We ran r²SCAN on the (0 0 1) surface plane of W₄B₃ (No. 12) and found that its γ_surf is 2.9 J/m^2.
When the (1 2 0) surface plane of SnCdNa₂S₄ (No. 31) is calculated with r²SCAN, the γ_surf is 0.2 J/m^2.
When the (1 3 1) surface plane of GdRb₃Br₆ (No. 5) is calculated with r²SCAN+rVV10, the γ_surf is 0.2 J/m^2.
We ran r²SCAN+U on the (121) surface of YMoO3 (Pnma) and found that its γ_surf is 1.6 J/m^2.
We ran r²SCAN on the (2 0 1̄) surface plane of CaSbF₅ (No. 9) and found that its γ_surf is 0.3 J/m^2.
We ran r²SCAN+rVV10 on the (112̄2) surface plane of Be₂Th (No. 191) (remark: perhaps lowered by a distortion) and found that its γ_surf is 1.4 J/m^2.
When the (213̄1) surface plane of Al₃PtPd₃Si (No. 146) is calculated with r²SCAN, the γ_surf is 1.4 J/m^2.
We ran r²SCAN on the (3 1 0) surface plane of Zr₈N₅ (No. 12) and found that its γ_surf is 2.3 J/m^2.
When the (1 1 0) surface plane of V₂₃Sc₄Ge₂₄Sb (No. 5) is calculated with r²SCAN, the γ_surf is 1.5 J/m^2.
We ran r²SCAN on the (2 1 0) surface plane of B2 ruthenium monosilicide and found that its γ_surf is 2.0 J/m^2.
We ran r²SCAN on the (1 0 1) surface plane of Ca₂SnO₄ (dicalcium stannate) (No. 55) and found that its γ_surf is 1.2 J/m^2.
When the (1 0 1) surface plane of Co₅Fe₁₁ (No. 123) is calculated with r²SCAN, the γ_surf is 2.7 J/m^2.
When the (2 1 1) surface plane of AlInZnSe₄ (No. 82) is calculated with r²SCAN+rVV10, the γ_surf is 0.7 J/m^2.
When the (0 0 1) surface plane of InAu₅Cu₂ (No. 139) is calculated with r²SCAN, the γ_surf is 0.8 J/m^2.
We ran RPBE on the (10-14) surface of CuGeAsTe (R3m) and found that its γ_surf is 0.3 J/m^2.
We ran r²SCAN on the (112̄0) surface plane of Zn₁₈Mg₁₈OSe₁₇S₁₈ (No. 156) and found that its γ_surf is 0.5 J/m^2.
We ran r²SCAN on the (1 1 0) surface plane of AlZnPt₂ (No. 225) and found that its γ_surf is 1.1 J/m^2.
When the (110) surface of Cu3TaTe2Se2 (Cmm2) is calculated with r²SCAN+rVV10, the γ_surf is 0.6 J/m^2.
We ran r²SCAN on the (1 2 3) surface plane of SnMg₇Ag₁₆Ge₈O₃₂ (No. 82) (remark: perhaps lowered by a distortion) and found that its γ_surf is 0.8 J/m^2.
We ran r²SCAN on the (1 1 3̄) surface plane of ordered Zr₀.₉₃₇₅Ti₀.₀₆₂₅O₂ (No. 1) and found that its γ_surf is 1.2 J/m^2.
When the (011̄2) surface plane of Ti₃N (No. 167) is calculated with r²SCAN, the γ_surf is 2.3 J/m^2.
When the (0 0 1) surface plane of CuPdSr (No. 74) is calculated with r²SCAN, the γ_surf is 0.8 J/m^2.
We ran r²SCAN on the (1 1 8) surface plane of AlCo₂Fe₂ (No. 139) and found that its γ_surf is 2.6 J/m^2.
We ran RPBE on the (010) surface of In2AsTe3 (Immm) and found that its γ_surf is 0.0 J/m^2.